- bare (0001) face of ruthenium, reaction MoCl5 → MoCl4* + Cl* at a full inhibitor layer of ethanol (bound by EtOH → C2H5O* + ½ H2; 5.7 per nm²), less one molecule per cell,, 1.57 nm² surface unit cell, gas-phase pressure of 10 Pa: transition-state theory on r²SCAN+rVV10 (remark: not checked against measurements; an unconfirmed saddle; the inhibitors move aside, over an unknown barrier; with estimated vibrations) Arrhenius activation energy at 400 °C, relative to the adsorbed state 0.51 eV, log10(A / s⁻¹) for the reaction from the adsorbed state at 400 °C 13.2, log10 of the first-order rate constant for reaction of the adsorbed species, in s⁻¹, at 400 °C 9.4, decadic logarithm of the reverse reaction rate constant, k in s⁻¹, at 400 °C 12.2, log10 of the forward rate per site in s⁻¹ at 400 °C, ignoring the reverse reaction 4.1
- amorphous SiO2 with 4.1 OH/nm², reaction [C2F3O2]* + Ru(EtCp)2 → EtCp* + [C2F3O2]Ru(EtCp) (Ru(EtCp)2 = bis(ethylcyclopentadienyl)ruthenium) at a full inhibitor layer of CF3COOH (bound by CF3COOH + OH* → C2O2F3* + H2O; 3.4 per nm²), 1.45 nm² surface unit cell, gas-phase pressure of 10 Pa: transition-state theory on r²SCAN+rVV10 (remark: not checked against measurements; crowded by its periodic images; from a constrained structure, not a true saddle; one patch of a glass that a learned potential made; the slab has a lower form; with estimated vibrations) Arrhenius activation energy at 250 °C, relative to the adsorbed state 3.32 eV, log10(A / s⁻¹) for the reaction from the adsorbed state at 250 °C 11.1, log10 of the first-order rate constant for reaction of the adsorbed species, in s⁻¹, at 250 °C -21.0
- β-Si3N4(0001) with 6.0 OH and 6.0 NH per nm², reaction O-H* + Hf(MeCp)2Me2 → O-Hf(MeCp)2Me* + CH4 (Hf(MeCp)2Me2 = dimethylbis(methylcyclopentadienyl)hafnium), 1.50 nm² cell, gas at 10 Pa: transition-state theory on rev-vdW-DF2//r²SCAN+rVV10 (remark: this method missed its lab check on sticking probabilities; the slab has a lower form) Arrhenius activation energy at 250 °C, relative to the adsorbed state 0.35 eV, log10 of the first-order rate constant for reaction of the adsorbed species, in s⁻¹, at 250 °C 9.0, decadic logarithm of the reverse reaction rate constant, k in s⁻¹, at 250 °C -9.0, log10 of the probability of reaction per gas-surface collision at 250 °C -3.8
- amorphous HfO2 with 6.7 OH per nm², reaction [C6H6N]* + HfI4 → I* + [C6H6N]HfI3 at a full inhibitor layer of aniline (bound by aniline + OH* → C6H6N* + H2O; 4.2 per nm²), 1.19 nm² cell, gas at 10 Pa: transition-state theory on ωB97M-V//r²SCAN+rVV10 (remark: not checked against measurements; from a constrained structure, not a true saddle; one patch of a glass that a learned potential made; with estimated vibrations) Arrhenius activation energy at 250 °C, relative to the adsorbed state 0.94 eV, log10 of the first-order rate constant for reaction of the adsorbed species, in s⁻¹, at 250 °C 2.9, decadic logarithm of the reverse reaction rate constant, k in s⁻¹, at 250 °C 2.1, log10 of the probability of reaction per gas-surface collision at 250 °C -9.0
- amorphous Al2O3 with 7.2 OH per nm², reaction [C6H5N]H* + Mo(NMe2)4 → [C6H5N]Mo(NMe2)3* + HNMe2 (Mo(NMe2)4 = tetrakis(dimethylamido)molybdenum) at a full inhibitor layer of aniline (bound by aniline + OH* → C6H6N* + H2O; 4.5 per nm²), less one molecule per cell,, 1.11 nm² cell, gas at 10 Pa: transition-state theory on optB88-vdW//r²SCAN+rVV10 (remark: not checked against measurements; an unconfirmed saddle; its electronic state is in doubt; one patch of a glass that a learned potential made; the slab has a lower form; with estimated vibrations) Arrhenius activation energy at 250 °C, relative to the adsorbed state 2.36 eV, log10 of the first-order rate constant for reaction of the adsorbed species, in s⁻¹, at 250 °C -13.3, decadic logarithm of the reverse reaction rate constant, k in s⁻¹, at 250 °C 9.2, log10 of the probability of reaction per gas-surface collision at 250 °C -24.0
- clean TiN (100) facet, reaction MoO2Cl2 → MoO2Cl* + Cl* at a full inhibitor layer of acetylacetone (enol) (bound by Hacac → C5H7O2* + ½ H2; 3.4 per nm²), 1.78 nm² surface unit cell, gas-phase pressure of 10 Pa: transition-state theory on optB88-vdW//r²SCAN+rVV10 (remark: not checked against measurements; the adsorbed precursor is ionized, so this holds only at about one per cell; with estimated vibrations) Arrhenius activation energy at 400 °C, relative to the adsorbed state 1.39 eV, log10 of the first-order rate constant for reaction of the adsorbed species, in s⁻¹, at 400 °C 0.2, log10 of the forward rate per site in s⁻¹ at 400 °C, ignoring the reverse reaction -5.2
- bare (111) face of copper, reaction Ru(tmm)(CO)3 → Ru(tmm)(CO)2* + CO* (Ru(tmm)(CO)3 = tricarbonyl(trimethylenemethane)ruthenium) at a full inhibitor layer of ethanol (bound by EtOH → C2H5O* + ½ H2; 4.7 per nm²), 1.48 nm² surface unit cell, gas-phase pressure of 10 Pa: transition-state theory on optB88-vdW//r²SCAN+rVV10 (remark: not checked against measurements; the inhibitors move aside, over an unknown barrier; the top may be a constrained point on the way into the layer; with estimated vibrations) Arrhenius activation energy at 250 °C, relative to the adsorbed state 1.47 eV, log10 of the first-order rate constant for reaction of the adsorbed species, in s⁻¹, at 250 °C -1.1, decadic logarithm of the reverse reaction rate constant, k in s⁻¹, at 250 °C 7.7, log10 of the forward rate per site in s⁻¹ at 250 °C, ignoring the reverse reaction -10.9